Relaxed structures from a DFT study of the reaction N-GaEt2* + N2H4 → N-GaEt(NHNH2)* + C2H6 (co-reactant's ligand exchange; following N-H* + GaEt3 → N-GaEt2* + C2H6; the grafted Ga is bonded to one N and one NH2 of the surface) on β-Si3N4(0001) with 6.0 NH2 and 6.0 NH per nm²

They can include metastable forms, forms that only their symmetry keeps from distorting, and reference structures, such as a clean host or a free molecule. Many lattices were held, and may come from another functional. Learned potentials proposed many of the starting structures, and made any amorphous part.

A slab (4 C, 1 Ga, 54 H, 69 N and 45 Si atoms), relaxed in r2SCAN+rVV10 with the first 60 atoms held:
173
Lattice="13.1581 0 0 -6.5791 11.3953 0 0 0 25" pbc="T T F"
H 10.907 0.976 6
H 6.859 1.361 6
H 1.971 1.461 6
H 4.328 4.775 6
H 0.28 5.159 6
H 8.55 5.26 6
H -2.251 8.573 6
H 6.859 8.958 6
H 1.971 9.058 6
H 4.546 1.866 6.36
H -0.657 2.727 6.36
H 9.269 3.005 6.359
H -2.033 5.664 6.36
H 5.922 6.525 6.36
H 2.689 6.803 6.359
H 4.546 9.463 6.36
H -0.657 10.323 6.36
H -3.89 10.602 6.359
N 8.772 0 7.197
Si 10.487 0.212 7.197
Si 7.731 1.379 7.197
Si 1.52 2.207 7.197
N -0.203 2.392 7.197
N 4.609 2.426 7.197
N 8.752 2.779 7.197
N 2.193 3.798 7.197
Si 3.908 4.011 7.197
Si 1.152 5.177 7.197
Si 8.099 6.006 7.197
N -1.97 6.225 7.197
N 6.376 6.191 7.197
N 2.173 6.577 7.197
N -4.386 7.597 7.197
Si -2.672 7.809 7.197
Si 7.731 8.975 7.197
Si 1.52 9.804 7.197
N -0.203 9.989 7.197
N 4.609 10.023 7.197
N -4.406 10.375 7.197
N 4.386 0 8.649
N 10.985 1.02 8.649
N 1.97 1.372 8.649
N 6.783 1.406 8.649
Si 5.059 1.591 8.649
Si -1.152 2.42 8.649
Si 9.251 3.586 8.649
N -2.193 3.799 8.649
N 4.406 4.818 8.649
N 0.203 5.205 8.649
N 8.549 5.171 8.649
Si -1.52 5.389 8.649
Si 5.427 6.218 8.649
Si 2.672 7.384 8.649
N 4.386 7.597 8.649
N -2.173 8.617 8.649
N 1.97 8.969 8.649
N 6.782 9.003 8.649
Si 5.059 9.188 8.649
Si -1.152 10.017 8.649
Si -3.908 11.183 8.649
Si 10.492 0.2 10.102
Si 7.739 1.389 10.101
Si 1.505 2.208 10.101
N -0.22 2.391 10.094
N 4.616 2.413 10.092
N 8.761 2.791 10.094
N 2.193 3.799 10.131
Si 3.914 3.998 10.1
Si 1.159 5.19 10.101
Si 8.086 6.006 10.102
N -1.961 6.212 10.094
N 6.361 6.19 10.093
N 2.181 6.591 10.093
N -4.385 7.597 10.132
Si -2.664 7.798 10.102
Si 7.739 8.987 10.1
Si 1.505 9.801 10.107
N -0.219 9.988 10.093
N 4.617 10.01 10.093
N -4.399 10.389 10.093
N 2.193 11.393 10.133
N 4.384 0.001 11.64
N 10.992 0.999 11.558
N 1.948 1.374 11.555
N 6.795 1.423 11.554
Si 5.076 1.585 11.552
Si -1.164 2.407 11.555
Si 9.246 3.6 11.556
N -2.193 3.798 11.646
N 4.415 4.797 11.554
N 0.215 5.222 11.556
N 8.531 5.173 11.556
Si -1.505 5.385 11.555
Si 5.417 6.204 11.554
Si 2.668 7.403 11.552
N 4.388 7.596 11.646
N -2.167 8.6 11.556
N 1.943 8.971 11.567
N 6.796 9.018 11.555
Si 5.076 9.182 11.552
Si -1.164 10.008 11.554
Si -3.913 11.198 11.554
N -0.157 2.427 12.935
N 4.555 2.446 12.933
N 8.756 2.722 12.937
N -2.02 6.249 12.936
N 6.423 6.221 12.936
N 2.204 6.499 12.93
N -0.165 10.035 12.935
N 4.552 10.044 12.932
N -4.402 10.321 12.937
Si 10.472 0.226 13.021
Si 7.72 1.364 13.02
Si 1.536 2.206 13.018
Si 3.897 4.018 13.013
Si 1.146 5.155 13.015
Si 8.118 6.007 13.019
Si -2.68 7.824 13.019
Si 7.726 8.96 13.016
Si 1.526 9.809 13.042
N 8.77 0.003 13.191
N 2.194 3.794 13.183
N -4.385 7.597 13.184
H 4.131 1.811 13.612
H 9.514 2.676 13.62
H -0.493 3.11 13.616
H -2.438 5.616 13.619
H 2.993 6.392 13.573
H 6.088 6.908 13.613
H 4.144 9.402 13.61
H -3.641 10.272 13.617
H -0.509 10.713 13.617
H 1.906 7.92 14.262
N 10.944 1.117 14.421
N 6.7 1.308 14.411
N 2.096 1.372 14.424
N 4.339 4.929 14.415
N 0.145 5.1 14.422
N 8.676 5.173 14.426
N -2.232 8.724 14.425
N 1.994 8.922 14.435
N 6.717 8.895 14.419
H 11.926 1.343 14.514
H 6.026 2.053 14.52
H 5.321 5.139 14.544
H -0.521 5.852 14.544
H -1.247 8.928 14.543
H 1.791 0.417 14.553
H 8.369 4.219 14.555
H 6.065 9.658 14.552
H 10.548 0.799 15.295
H 7.17 1.099 15.281
H 2.031 1.904 15.281
H 3.908 4.621 15.277
H 0.644 4.906 15.28
H 8.608 5.705 15.284
H -2.646 8.387 15.284
H 7.206 8.673 15.277
H 4.717 7.381 15.939
H 8.786 0.447 16.17
Ga 2.35 9.287 16.194
H 2.409 6.822 16.81
C 4.462 7.502 16.996
H -0.062 11.013 16.968
C 2.128 11.088 16.958
C 2.951 7.696 17.192
H 5.031 8.36 17.372
H 4.834 6.616 17.526
C 0.766 11.192 17.661
H 2.933 11.289 17.674
H 7.189 0.786 18.106
H 2.711 7.783 18.256
H 0.674 10.46 18.47

A slab (4 C, 1 Ga, 54 H, 69 N and 45 Si atoms), relaxed in r2SCAN+rVV10 with the first 60 atoms held:
173
Lattice="13.1581 0 0 -6.5791 11.3953 0 0 0 25" pbc="T T F"
H 10.907 0.976 6
H 6.859 1.361 6
H 1.971 1.461 6
H 4.328 4.775 6
H 0.28 5.159 6
H 8.55 5.26 6
H -2.251 8.573 6
H 6.859 8.958 6
H 1.971 9.058 6
H 4.546 1.866 6.36
H -0.657 2.727 6.36
H 9.269 3.005 6.359
H -2.033 5.664 6.36
H 5.922 6.525 6.36
H 2.689 6.803 6.359
H 4.546 9.463 6.36
H -0.657 10.323 6.36
H -3.89 10.602 6.359
N 8.772 0 7.197
Si 10.487 0.212 7.197
Si 7.731 1.379 7.197
Si 1.52 2.207 7.197
N -0.203 2.392 7.197
N 4.609 2.426 7.197
N 8.752 2.779 7.197
N 2.193 3.798 7.197
Si 3.908 4.011 7.197
Si 1.152 5.177 7.197
Si 8.099 6.006 7.197
N -1.97 6.225 7.197
N 6.376 6.191 7.197
N 2.173 6.577 7.197
N -4.386 7.597 7.197
Si -2.672 7.809 7.197
Si 7.731 8.975 7.197
Si 1.52 9.804 7.197
N -0.203 9.989 7.197
N 4.609 10.023 7.197
N -4.406 10.375 7.197
N 4.386 0 8.649
N 10.985 1.02 8.649
N 1.97 1.372 8.649
N 6.783 1.406 8.649
Si 5.059 1.591 8.649
Si -1.152 2.42 8.649
Si 9.251 3.586 8.649
N -2.193 3.799 8.649
N 4.406 4.818 8.649
N 0.203 5.205 8.649
N 8.549 5.171 8.649
Si -1.52 5.389 8.649
Si 5.427 6.218 8.649
Si 2.672 7.384 8.649
N 4.386 7.597 8.649
N -2.173 8.617 8.649
N 1.97 8.969 8.649
N 6.782 9.003 8.649
Si 5.059 9.188 8.649
Si -1.152 10.017 8.649
Si -3.908 11.183 8.649
Si 10.492 0.2 10.101
Si 7.739 1.39 10.1
Si 1.505 2.208 10.101
N -0.219 2.392 10.093
N 4.615 2.412 10.091
N 8.761 2.791 10.094
N 2.192 3.799 10.131
Si 3.913 3.998 10.099
Si 1.159 5.191 10.102
Si 8.086 6.007 10.101
N -1.961 6.212 10.094
N 6.361 6.191 10.093
N 2.18 6.593 10.096
N -4.386 7.597 10.132
Si -2.664 7.798 10.102
Si 7.738 8.987 10.101
Si 1.506 9.801 10.108
N -0.219 9.987 10.094
N 4.616 10.009 10.093
N -4.4 10.389 10.093
N 2.193 11.393 10.133
Si 5.073 1.583 11.548
N 10.992 1 11.555
N 1.95 1.375 11.554
N 6.793 1.424 11.551
Si -1.163 2.408 11.554
Si 9.247 3.602 11.555
N -2.192 3.798 11.645
N 4.414 4.798 11.552
N 0.216 5.225 11.556
N 8.532 5.175 11.555
Si -1.505 5.386 11.556
Si 5.417 6.205 11.554
Si 2.666 7.403 11.559
N 4.386 7.595 11.648
N -2.167 8.599 11.557
N 1.945 8.973 11.571
N 6.794 9.017 11.555
Si 5.074 9.182 11.553
Si -1.162 10.005 11.555
Si -3.913 11.198 11.554
N -2.195 11.393 11.64
N -0.155 2.427 12.932
N 4.546 2.441 12.924
N 8.756 2.725 12.937
N -2.022 6.25 12.936
N 6.424 6.222 12.934
N 2.193 6.511 12.944
N -0.162 10.031 12.938
N 4.55 10.046 12.931
N -4.404 10.322 12.938
Si 10.473 0.229 13.019
Si 7.718 1.368 13.017
Si 1.537 2.209 13.016
Si 3.898 4.016 13.009
Si 1.145 5.158 13.018
Si 8.118 6.007 13.018
Si -2.681 7.824 13.019
Si 7.724 8.96 13.017
Si 1.531 9.814 13.045
N 8.769 0.009 13.188
N 2.194 3.798 13.182
N -4.387 7.598 13.185
H 4.12 1.808 13.602
H 9.516 2.674 13.617
H -0.49 3.116 13.608
H -2.442 5.616 13.618
H 2.981 6.408 13.589
H 6.082 6.898 13.618
H 4.15 9.408 13.617
H -3.644 10.274 13.618
H -0.506 10.714 13.615
N 10.951 1.124 14.413
N 6.686 1.313 14.399
N 2.098 1.379 14.424
N 4.358 4.913 14.408
N 0.131 5.082 14.414
N 8.675 5.174 14.425
H 1.894 7.957 14.353
N -2.234 8.727 14.424
N 6.714 8.9 14.424
H 11.933 1.353 14.497
H 6.001 2.053 14.483
H 5.342 5.111 14.534
H -1.251 8.937 14.539
N 2.003 8.965 14.468
H 6.066 9.669 14.541
H 1.788 0.427 14.565
H 8.369 4.218 14.552
H -0.535 5.83 14.551
H 10.558 0.816 15.292
H 7.145 1.129 15.279
H 2.047 1.921 15.277
H 3.922 4.612 15.27
H 0.608 4.845 15.274
H 8.604 5.704 15.283
H -2.645 8.388 15.285
H 7.218 8.713 15.281
H 8.781 0.664 16.089
H 2.061 6.353 16.125
Ga 2.208 9.476 16.217
H 3.755 6.73 16.34
C 2.801 6.664 16.87
C 2.151 11.325 16.897
H -0.026 11.378 17.158
H 9.617 0.092 17.523
C 2.422 7.998 17.506
H 2.885 5.857 17.608
C 7.466 0.138 17.743
H 1.484 7.908 18.07
H 7.414 1.15 18.161
H 3.173 8.304 18.245
H 0.85 10.835 18.584

A slab (4 C, 1 Ga, 58 H, 71 N and 45 Si atoms), relaxed in r2SCAN+rVV10 with the first 60 atoms held:
179
Lattice="13.1581 0 0 -6.5791 11.3953 0 0 0 25" pbc="T T F"
H 10.907 0.976 6
H 6.859 1.361 6
H 1.971 1.461 6
H 4.328 4.775 6
H 0.28 5.159 6
H 8.55 5.26 6
H -2.251 8.573 6
H 6.859 8.958 6
H 1.971 9.058 6
H 4.546 1.866 6.36
H -0.657 2.727 6.36
H 9.268 3.005 6.359
H -2.033 5.664 6.36
H 5.922 6.525 6.36
H 2.69 6.803 6.359
H 4.546 9.463 6.36
H -0.657 10.323 6.36
H -3.89 10.602 6.359
N 8.772 0 7.197
Si 10.487 0.212 7.197
Si 7.731 1.378 7.197
Si 1.52 2.207 7.197
N -0.203 2.392 7.197
N 4.609 2.426 7.197
N 8.752 2.779 7.197
N 2.193 3.798 7.197
Si 3.908 4.011 7.197
Si 1.152 5.177 7.197
Si 8.099 6.006 7.197
N -1.97 6.225 7.197
N 6.376 6.19 7.197
N 2.173 6.577 7.197
N -4.386 7.597 7.197
Si -2.672 7.809 7.197
Si 7.731 8.975 7.197
Si 1.52 9.804 7.197
N -0.203 9.989 7.197
N 4.609 10.023 7.197
N -4.406 10.375 7.197
N 4.386 0 8.649
N 10.985 1.02 8.649
N 1.97 1.372 8.649
N 6.782 1.406 8.649
Si 5.059 1.591 8.649
Si -1.152 2.42 8.649
Si 9.251 3.586 8.649
N -2.193 3.798 8.649
N 4.406 4.818 8.649
N 0.203 5.205 8.649
N 8.549 5.171 8.649
Si -1.52 5.39 8.649
Si 5.427 6.218 8.649
Si 2.672 7.384 8.649
N 4.386 7.597 8.649
N -2.173 8.617 8.649
N 1.97 8.969 8.649
N 6.782 9.003 8.649
Si 5.059 9.188 8.649
Si -1.152 10.017 8.649
Si -3.908 11.183 8.649
Si 10.488 0.192 10.093
Si 7.739 1.384 10.091
Si 1.508 2.207 10.105
N -0.217 2.395 10.083
N 4.615 2.408 10.098
N 8.749 2.792 10.091
N 2.195 3.797 10.128
Si 3.914 3.997 10.102
Si 1.159 5.188 10.101
Si 8.088 6.011 10.1
N -1.957 6.217 10.097
N 6.362 6.191 10.094
N 2.186 6.584 10.088
N -4.376 7.6 10.132
Si -2.652 7.808 10.117
Si 7.743 8.985 10.099
Si 1.494 9.801 10.098
N -0.229 9.992 10.118
N 4.622 10.008 10.092
N -4.397 10.391 10.098
N 2.189 11.391 10.119
N 10.98 1.004 11.537
N 6.794 1.407 11.547
Si -1.193 2.417 11.513
Si 9.229 3.604 11.55
Si 2.671 7.399 11.545
N 1.962 8.971 11.534
N 1.943 1.379 11.571
Si 5.072 1.572 11.55
N 10.943 3.804 11.622
N 4.427 4.784 11.559
N 0.216 5.214 11.554
N 8.52 5.175 11.557
Si -1.501 5.381 11.551
Si 5.419 6.201 11.558
N 4.391 7.591 11.642
N -2.152 8.596 11.591
N 6.803 9.009 11.552
Si 5.083 9.178 11.55
Si -1.129 10.004 11.636
Si -3.914 11.202 11.559
N -2.195 11.389 11.666
N -0.2 2.444 12.877
N 8.751 2.71 12.935
N 6.42 6.213 12.945
N 2.18 6.503 12.91
N 4.603 10.046 12.936
N -4.413 10.322 12.941
Si 10.51 0.216 13.003
Si 7.761 1.317 12.97
Si 1.474 2.229 13.021
N 4.569 2.433 12.952
Si 3.896 4.016 13.019
Si 1.153 5.149 13.02
Si 8.113 6.01 13.02
N -2.008 6.22 12.953
Si -2.663 7.794 13.039
Si 7.724 8.95 13.016
Si 1.536 9.784 13.007
N -0.145 10.045 13.03
N 2.201 3.782 13.157
N -4.379 7.596 13.173
N 2.229 11.373 13.162
H 4.148 1.781 13.611
H 9.528 2.652 13.596
H -0.624 2.958 13.639
H -2.486 5.589 13.602
H 2.925 6.478 13.606
H 6.077 6.892 13.626
H 4.113 9.415 13.58
H -3.701 10.364 13.663
N 2.257 8.918 14.322
N 10.944 1.122 14.417
N 6.767 1.291 14.425
H 6.05 2.015 14.384
N 4.33 4.909 14.427
N 8.695 5.171 14.41
N 6.728 8.877 14.424
N 0.27 5.151 14.497
H -0.662 5.54 14.527
H 1.903 7.983 14.476
N -2.162 8.569 14.522
H 6.023 9.593 14.539
H 11.932 1.253 14.599
N 1.659 1.502 14.556
H 8.407 4.214 14.555
H 5.302 5.128 14.591
H 1.447 0.52 14.668
Ga -0.732 10.687 14.784
H 3.347 0.12 14.957
H -1.442 8.059 15.042
H 0.342 4.327 15.077
H 7.348 1.456 15.243
H 2.368 1.808 15.201
H -2.944 8.659 15.162
H 2.262 9.436 15.188
H 10.476 0.801 15.256
H 3.836 4.666 15.275
H 8.731 5.699 15.27
H 7.204 8.667 15.29
C -2.394 11.381 15.632
H 4.53 2.144 15.87
H 2.198 11.205 16.11
H 0.118 6.532 16.188
H 0.668 9.095 16.321
H -2.668 10.552 16.297
C 0.315 10.123 16.425
C 4.38 1.243 16.479
N -0.652 6.927 16.728
C 1.452 11.032 16.897
N -1.552 5.849 17.011
H 5.26 1.159 17.127
H 3.525 1.446 17.139
H 7.659 0.625 17.192
H -2.462 6.254 17.198
H -0.451 10.087 17.212
H -0.284 7.362 17.571
H -1.275 5.332 17.843
H 1.99 10.635 17.767

A slab (4 C, 1 Ga, 58 H, 71 N and 45 Si atoms), relaxed in r2SCAN+rVV10 with the first 60 atoms held:
179
Lattice="13.1581 0 0 -6.5791 11.3953 0 0 0 25" pbc="T T F"
H 10.907 0.976 6
H 6.859 1.361 6
H 1.971 1.461 6
H 4.328 4.775 6
H 0.28 5.159 6
H 8.55 5.26 6
H -2.251 8.573 6
H 6.859 8.958 6
H 1.971 9.058 6
H 4.546 1.866 6.36
H -0.657 2.727 6.36
H 9.268 3.005 6.359
H -2.033 5.664 6.36
H 5.922 6.525 6.36
H 2.69 6.803 6.359
H 4.546 9.463 6.36
H -0.657 10.323 6.36
H -3.89 10.602 6.359
N 8.772 0 7.197
Si 10.487 0.212 7.197
Si 7.731 1.378 7.197
Si 1.52 2.207 7.197
N -0.203 2.392 7.197
N 4.609 2.426 7.197
N 8.752 2.779 7.197
N 2.193 3.798 7.197
Si 3.908 4.011 7.197
Si 1.152 5.177 7.197
Si 8.099 6.006 7.197
N -1.97 6.225 7.197
N 6.376 6.19 7.197
N 2.173 6.577 7.197
N -4.386 7.597 7.197
Si -2.672 7.809 7.197
Si 7.731 8.975 7.197
Si 1.52 9.804 7.197
N -0.203 9.989 7.197
N 4.609 10.023 7.197
N -4.406 10.375 7.197
N 4.386 0 8.649
N 10.985 1.02 8.649
N 1.97 1.372 8.649
N 6.782 1.406 8.649
Si 5.059 1.591 8.649
Si -1.152 2.42 8.649
Si 9.251 3.586 8.649
N -2.193 3.798 8.649
N 4.406 4.818 8.649
N 0.203 5.205 8.649
N 8.549 5.171 8.649
Si -1.52 5.39 8.649
Si 5.427 6.218 8.649
Si 2.672 7.384 8.649
N 4.386 7.597 8.649
N -2.173 8.617 8.649
N 1.97 8.969 8.649
N 6.782 9.003 8.649
Si 5.059 9.188 8.649
Si -1.152 10.017 8.649
Si -3.908 11.183 8.649
Si 10.487 0.196 10.093
Si 7.738 1.388 10.094
Si 1.507 2.207 10.101
N -0.217 2.391 10.092
N 4.608 2.41 10.093
N 8.76 2.789 10.091
N 2.189 3.798 10.132
Si 3.909 3.999 10.1
Si 1.157 5.19 10.104
Si 8.085 6.007 10.101
N -1.964 6.209 10.092
N 6.36 6.193 10.094
N 2.179 6.589 10.092
N -4.382 7.598 10.13
Si -2.66 7.799 10.106
Si 7.741 8.987 10.102
Si 1.499 9.806 10.099
N -0.229 9.992 10.114
N 4.617 10.009 10.092
N -4.389 10.39 10.102
N 2.19 11.393 10.109
N 10.986 0.997 11.542
N 6.796 1.425 11.536
Si -1.171 2.396 11.542
N 4.396 4.813 11.548
Si -1.509 5.365 11.542
N 1.945 8.974 11.547
N 1.951 1.378 11.558
Si 5.082 1.602 11.557
Si 9.236 3.594 11.555
N 10.958 3.783 11.638
N 0.211 5.22 11.559
N 8.523 5.169 11.553
Si 5.408 6.212 11.551
Si 2.662 7.406 11.551
N 4.381 7.602 11.645
N -2.162 8.591 11.572
N 6.794 9.016 11.552
Si 5.074 9.187 11.556
Si -1.143 9.994 11.608
Si -3.912 11.199 11.569
N 4.392 0.003 11.713
N -0.163 2.398 12.925
N 4.541 2.481 12.918
N 8.739 2.735 12.947
N -2.049 6.201 12.926
N 6.408 6.208 12.937
N 2.163 6.534 12.93
N 4.579 10.053 12.943
N -4.413 10.313 12.945
Si 10.468 0.22 12.999
Si 7.722 1.363 13.014
Si 1.534 2.219 13.015
Si 3.882 4.05 13.015
Si 1.136 5.178 13.033
Si 8.099 5.997 13.015
Si -2.69 7.782 13.012
Si 7.715 8.946 13.017
Si 1.52 9.808 13.008
N -0.179 10.015 13.022
N 2.193 11.389 13.105
N 2.177 3.809 13.191
N 8.76 7.585 13.164
H 4.139 1.868 13.625
H 9.502 2.679 13.623
H -2.551 5.575 13.56
H 2.901 6.517 13.634
H 6.066 6.879 13.625
H 4.128 9.425 13.612
H -3.672 10.277 13.643
H -0.591 2.951 13.659
N 10.889 1.127 14.416
N 6.77 1.254 14.419
N 2.078 1.381 14.424
N 4.319 4.942 14.427
N 8.677 5.175 14.42
H -0.72 5.653 14.408
N 6.721 8.871 14.427
N 2.14 8.99 14.404
Ga -0.856 11.099 14.432
N 0.21 5.256 14.494
H 1.777 8.054 14.54
N -2.22 8.575 14.465
H 1.74 0.438 14.563
H 11.873 1.191 14.641
H 8.38 4.222 14.573
H 5.3 5.125 14.587
H 6.034 9.601 14.56
H 6.268 2.086 14.704
H -1.242 8.49 14.724
H 0.213 4.448 15.1
H 10.354 0.852 15.231
H 2.008 9.533 15.25
H 2.07 1.915 15.282
H 3.847 4.653 15.274
H 8.667 5.717 15.274
H -2.766 8.25 15.256
H 7.206 8.643 15.285
H -3.004 10.828 15.779
H 0.205 6.959 15.899
C -1.974 11.067 16.047
H 4.352 1.824 16.249
H 8.33 0.325 16.423
N 0.043 7.744 16.535
H 3.697 10.086 16.642
H -1.601 10.215 16.629
C 4.704 0.971 16.839
H 5.736 1.187 17.129
H 0.891 7.856 17.091
H 1.226 10.27 17.268
C 1.907 11.126 17.33
N -1.084 7.396 17.357
C 3.356 10.682 17.494
H 10.606 0.147 17.579
H 4.101 0.935 17.754
H -1.433 8.256 17.767
H -0.814 6.788 18.127
H 8.16 0.34 18.178
H 3.493 10.076 18.394

A slab (4 C, 1 Ga, 58 H, 71 N and 45 Si atoms), relaxed in r2SCAN+rVV10 with the first 60 atoms held:
179
Lattice="13.1581 0 0 -6.5791 11.3953 0 0 0 25" pbc="T T F"
H 10.907 0.976 6
H 6.859 1.361 6
H 1.971 1.461 6
H 4.328 4.775 6
H 0.28 5.159 6
H 8.55 5.26 6
H -2.251 8.573 6
H 6.859 8.958 6
H 1.971 9.058 6
H 4.546 1.866 6.36
H -0.657 2.727 6.36
H 9.268 3.005 6.359
H -2.033 5.664 6.36
H 5.922 6.525 6.36
H 2.69 6.803 6.359
H 4.546 9.463 6.36
H -0.657 10.323 6.36
H -3.89 10.602 6.359
N 8.772 0 7.197
Si 10.487 0.212 7.197
Si 7.731 1.378 7.197
Si 1.52 2.207 7.197
N -0.203 2.392 7.197
N 4.609 2.426 7.197
N 8.752 2.779 7.197
N 2.193 3.798 7.197
Si 3.908 4.011 7.197
Si 1.152 5.177 7.197
Si 8.099 6.006 7.197
N -1.97 6.225 7.197
N 6.376 6.19 7.197
N 2.173 6.577 7.197
N -4.386 7.597 7.197
Si -2.672 7.809 7.197
Si 7.731 8.975 7.197
Si 1.52 9.804 7.197
N -0.203 9.989 7.197
N 4.609 10.023 7.197
N -4.406 10.375 7.197
N 4.386 0 8.649
N 10.985 1.02 8.649
N 1.97 1.372 8.649
N 6.782 1.406 8.649
Si 5.059 1.591 8.649
Si -1.152 2.42 8.649
Si 9.251 3.586 8.649
N -2.193 3.798 8.649
N 4.406 4.818 8.649
N 0.203 5.205 8.649
N 8.549 5.171 8.649
Si -1.52 5.39 8.649
Si 5.427 6.218 8.649
Si 2.672 7.384 8.649
N 4.386 7.597 8.649
N -2.173 8.617 8.649
N 1.97 8.969 8.649
N 6.782 9.003 8.649
Si 5.059 9.188 8.649
Si -1.152 10.017 8.649
Si -3.908 11.183 8.649
Si 10.486 0.199 10.095
Si 7.739 1.387 10.096
Si 1.504 2.208 10.099
N -0.219 2.391 10.092
N 4.612 2.411 10.094
N 8.76 2.789 10.092
N 2.192 3.797 10.127
Si 3.91 3.998 10.098
Si 1.16 5.189 10.099
Si 8.086 6.006 10.102
N -1.962 6.211 10.093
N 6.36 6.194 10.095
N 2.181 6.591 10.097
N -4.382 7.596 10.127
Si -2.661 7.799 10.105
Si 7.743 8.983 10.097
Si 1.498 9.804 10.104
N -0.229 9.989 10.113
N 4.615 10.009 10.093
N -4.392 10.388 10.099
N 2.19 11.391 10.111
N 10.987 0.998 11.544
N 6.799 1.42 11.54
Si -1.17 2.4 11.549
N 4.399 4.813 11.547
N 0.214 5.211 11.549
Si -1.506 5.369 11.545
N 6.796 9.005 11.547
Si 5.078 9.184 11.546
N 1.946 1.375 11.554
Si 5.086 1.598 11.557
Si 9.238 3.595 11.558
N 10.958 3.787 11.639
N 8.526 5.17 11.554
Si 5.412 6.211 11.552
Si 2.657 7.407 11.56
N -2.175 8.597 11.569
N 1.938 8.974 11.562
Si -1.152 9.995 11.602
Si -3.913 11.201 11.561
N 4.388 0.005 11.701
N 4.38 7.602 11.658
N -0.169 2.413 12.933
N 4.547 2.474 12.921
N 8.734 2.736 12.95
N -2.008 6.228 12.923
N 6.415 6.209 12.937
N 2.165 6.527 12.947
N 4.604 10.069 12.93
N -4.417 10.317 12.939
Si 10.468 0.227 13.005
Si 7.722 1.36 13.023
Si 1.524 2.217 13.008
Si 3.884 4.039 13.006
Si 1.129 5.163 13.017
Si 8.111 5.994 13.019
Si -2.685 7.783 13.015
Si 7.721 8.947 13.007
Si 1.496 9.819 13.024
N -0.195 10.019 13.014
N 2.198 11.384 13.106
N 2.182 3.803 13.174
N 8.762 7.586 13.165
H 4.135 1.859 13.622
H 9.495 2.689 13.629
H -0.521 3.082 13.618
H -2.354 5.599 13.645
H 2.939 6.437 13.608
H 6.069 6.876 13.627
H -3.682 10.303 13.643
H 4.365 9.427 13.677
N 10.879 1.115 14.421
N 6.777 1.236 14.429
N 2.073 1.38 14.415
N 4.318 4.943 14.421
N 0.144 5.073 14.436
N 8.671 5.181 14.434
N 6.734 8.897 14.436
Ga -0.867 11.087 14.442
H 1.804 8.008 14.47
N -2.228 8.575 14.476
N 1.89 9.02 14.516
H 1.723 0.441 14.551
H 11.842 1.335 14.627
H 8.364 4.233 14.599
H 5.306 5.122 14.55
H 6.183 9.724 14.631
H 6.277 2.065 14.727
H -0.4 5.887 14.693
H -1.285 8.394 14.806
H 2.762 9.268 14.966
H 10.316 0.954 15.243
H 0.672 4.747 15.237
H -2.87 8.391 15.237
H 2.039 1.914 15.274
H 3.904 4.578 15.27
H 8.661 5.738 15.278
H 7.241 8.607 15.263
H -3.086 10.916 15.686
C -2.06 11.114 16.001
H 4.334 1.886 16.164
H 0.783 9.023 16.327
H 1.932 11.304 16.28
H -1.735 10.267 16.614
H 4.298 10.455 16.623
C 4.626 1.026 16.777
N -0.164 7.342 16.762
H 0.583 6.677 16.957
H 5.65 1.206 17.117
N 0.208 8.686 17.104
H -0.957 7.084 17.339
H 3.155 9.283 17.282
C 2.41 11.33 17.265
H 9.362 0.953 17.417
C 3.531 10.306 17.391
H 3.979 1.021 17.663
H 0.781 8.711 17.946
H 1.627 11.162 18.01
H 4.028 10.367 18.363
